compound  symmetry  case  functional  remark  result  measured
monoclinic GaAl<sub>2</sub>PAs<sub>2</sub>  Cm  -2.25% (001) biaxial strain, out-of-plane dimension fixed  PBE  -  directional harmonic mean hole mass ⟨1/m<sub>h</sub>*⟩⁻¹ 0.237 mₑ; strain-induced change in total energy 12.90 meV per atom; average in-plane normal stress (+ tensile, − compressive) -4.176 GPa  -
orthorhombic YScAlN<sub>3</sub>  Imm2  -  r2SCAN  -  directional harmonic mean hole mass ⟨1/m<sub>h</sub>*⟩⁻¹ 0.432 mₑ  -
monoclinic ordered Sn<sub>0.375</sub>Ge<sub>0.625</sub>Se<sub>0.875</sub>Te<sub>0.125</sub>  Pm  applied [100]–[010] shear of +3.6%  LDA  -  directional harmonic mean hole mass ⟨1/m<sub>h</sub>*⟩⁻¹ 0.276 mₑ; strain-induced change in total energy 4.379 meV per atom; stress in shear 1.628 GPa  -
GeSi3O8  Cmmm  +1.5% biaxial strain in the (001) plane  PBEsol  -  directional harmonic mean hole mass ⟨1/m<sub>h</sub>*⟩⁻¹ 1.299 mₑ; average in-plane normal stress (+ tensile, − compressive) 6.454 GPa  -
tetragonal MgSnS<sub>2</sub>  P4/nmm  -  r2SCAN+rVV10  -  directional harmonic mean hole mass ⟨1/m<sub>h</sub>*⟩⁻¹ 1.173 mₑ  -
monoclinic Pb<sub>2</sub>ZrSnO<sub>6</sub>  Cm  -  PBEsol  -  directional harmonic mean hole mass ⟨1/m<sub>h</sub>*⟩⁻¹ 0.658 mₑ  -
rhombohedral Sc<sub>5</sub>AlN<sub>6</sub>  R32  -  WC  -  directional harmonic mean hole mass ⟨1/m<sub>h</sub>*⟩⁻¹ 0.381 mₑ  -
hexagonal Cs<sub>2</sub>Se  P6<sub>3</sub>/mmc  at a pressure of 2 GPa  PBE  -  directional harmonic mean hole mass ⟨1/m<sub>h</sub>*⟩⁻¹ 0.810 mₑ  -
GeSi2N4  Pm  +1.5% uniaxial strain along [100]  GFN1-xTB (tight binding)  -  directional harmonic mean hole mass ⟨1/m<sub>h</sub>*⟩⁻¹ 1.944 mₑ; strain-induced change in total energy 1.307 meV per atom; uniaxial stress σ (positive in tension) 2.420 GPa  -
33R-SiC  -  under uniaxial strain of -0.8% in the [0001] direction  r2SCAN  -  directional harmonic mean hole mass ⟨1/m<sub>h</sub>*⟩⁻¹ 0.610 mₑ; strain-induced change in total energy 1.181 meV per atom; uniaxial stress σ (positive in tension) -4.603 GPa  unstrained SiC (alpha, wurtzite, P63mc): hole mass = 1 m_e (300 K)
monoclinic SrAg<sub>4</sub>CdO<sub>4</sub>  C2  -  PBE  -  directional harmonic mean hole mass ⟨1/m<sub>h</sub>*⟩⁻¹ 1.468 mₑ  -
rhombohedral Ga<sub>6</sub>AlP<sub>7</sub>  R3m  under uniaxial strain of +1% in the [11-20] direction  PBE  -  directional harmonic mean hole mass ⟨1/m<sub>h</sub>*⟩⁻¹ 0.220 mₑ; strain-induced change in total energy 0.770 meV per atom; uniaxial stress σ (positive in tension) 1.277 GPa  -
tetragonal CaAl<sub>2</sub>HfO<sub>6</sub>  P4/mmm  -  r2SCAN  -  directional harmonic mean hole mass ⟨1/m<sub>h</sub>*⟩⁻¹ 0.829 mₑ  -
trigonal TiO<sub>2</sub>  P3<sub>2</sub>21  under uniaxial strain of -1.6% in the [1-100] direction  GLLB-SC  doubtful  directional harmonic mean hole mass ⟨1/m<sub>h</sub>*⟩⁻¹ 2.307 mₑ  unstrained TiO2 (anatase, I41/amd): hole mass = 0.8 m_e
YCl3  -  sheet  LDA (VWN)  -  directional harmonic mean hole mass ⟨1/m<sub>h</sub>*⟩⁻¹ 3.347 mₑ  -
monoclinic SnGeO<sub>3</sub>  Cm  -  PBE  -  directional harmonic mean hole mass ⟨1/m<sub>h</sub>*⟩⁻¹ 0.794 mₑ  -
trigonal AlBNAs  P3m1  -  LDA  -  directional harmonic mean hole mass ⟨1/m<sub>h</sub>*⟩⁻¹ 0.328 mₑ; G<sub>VRH</sub> 108.5 GPa; polycrystalline Young's modulus (Hill) 264.2 GPa; C<sub>11</sub> 346.9 GPa; C<sub>12</sub> 74.87 GPa  -
monoclinic ordered Zr<sub>0.25</sub>Ti<sub>0.75</sub>O<sub>2</sub>  Cm  (010) in-plane biaxial strain of -1.5%  PBEsol  -  directional harmonic mean hole mass ⟨1/m<sub>h</sub>*⟩⁻¹ 2.442 mₑ; strain-induced change in total energy 5.636 meV per atom; average in-plane normal stress (+ tensile, − compressive) -4.896 GPa  -
rhombohedral ordered In<sub>0.5</sub>Al<sub>1.5</sub>O<sub>3</sub>  R3  (10-10) in-plane biaxial strain of +0.75%  PBE  doubtful  directional harmonic mean hole mass ⟨1/m<sub>h</sub>*⟩⁻¹ 2.241 mₑ  -
montroydite (HgO)  Pnma  -  PBE+D3(BJ)  -  directional harmonic mean hole mass ⟨1/m<sub>h</sub>*⟩⁻¹ 1.264 mₑ  -
rhombohedral InAlO<sub>3</sub>  R3m  (11-20) in-plane biaxial strain of -3%  AM05  doubtful  directional harmonic mean hole mass ⟨1/m<sub>h</sub>*⟩⁻¹ 1.579 mₑ  -
rhombohedral InBN<sub>2</sub>  R3m  -  RPBE  -  directional harmonic mean hole mass ⟨1/m<sub>h</sub>*⟩⁻¹ 0.336 mₑ  -
rhombohedral ordered Mg<sub>1.5</sub>Zn<sub>0.5</sub>SiO<sub>4</sub>  R-3m  -  mBJ  doubtful  directional harmonic mean hole mass ⟨1/m<sub>h</sub>*⟩⁻¹ 1.686 mₑ  -
hexagonal Ca<sub>2</sub>GeO<sub>4</sub>  P6<sub>3</sub>mc  -  PBE  doubtful  directional harmonic mean hole mass ⟨1/m<sub>h</sub>*⟩⁻¹ 1.863 mₑ  -